Task: estimate the r²SCAN+rVV10 result for the reaction SiH3* → SiH2* + H* (further dissociation; following SiH3(NiPr2) → SiH3* + NiPr2*; the grafted Si is bonded to one O of the surface) on bare (101) face of anatase-phase TiO2 (periodic surface cell, 1.16 nm²).
Answer: zero-point energy difference between transition state and initial state -0.04 eV and ZPE contribution to the reaction energy ΔE -0.03 eV

Q: What does r²SCAN+rVV10 give for the reaction O-AlMeCl* + NH2 → O-AlCl(CH2)* + NH3 (hydrogen abstraction by a radical; following O-H* + AlMe2Cl → O-AlMeCl* + CH4; the grafted Al is bonded to one O and one OH of the surface) on α-cristobalite SiO2(101) with 4.9 single silanols per nm² (1.63 nm² cell)?
A: The ΔZPE (adsorbed reactants → transition state) is -0.03 eV, the ΔZPE (separated reactants → transition state) is -0.02 eV and the ZPE correction to the reaction energy from separated reactants to separated products is 0.06 eV.

Q: What does r²SCAN+rVV10 give for the reaction O-GaCl2* + H2O → O-GaCl(OH)* + HCl (co-reactant's ligand exchange; following O-H* + GaCl3 → O-GaCl2* + HCl; the grafted Ga is bonded to one O and two OH of the surface) on β-Ga2O3(010), hydroxylated, terminal OH 5.8 nm⁻², bridging OH 5.8 nm⁻² (periodic surface cell, 1.37 nm²) (remark: the saddle may be that of another motion)?
A: The zero-point vibrational energy (ZPVE) correction to the barrier height, measured from the adsorbed state is -0.04 eV and the ZPE(TS) − ZPE(separated reactants) is 0.09 eV.

Task: estimate the r²SCAN+rVV10 result for the etch step (*Ge)GeCl3 + *Ge-Cl → *Ge + *Ge + GeCl4(g) (GeCl4 leaving, with a neighbour's Cl; once the site has reacted with 2 Cl2) on Si0.5Ge0.5(100)-(2×1) slab with every dimer atom bonded to a single Cl (initial bonded neighbors of one Ge at the site: Cl 2.17 Å, Cl 2.17 Å, Cl 2.18 Å, Ge 2.57 Å, 1.22 nm² slab cell) (remark: includes the strain of a crowded layer; one random arrangement of the alloy).
Answer: zero-point correction to the activation barrier (from an intermediate) -0.01 eV and ΔE_ZPE for the reaction to the separated products -0.04 eV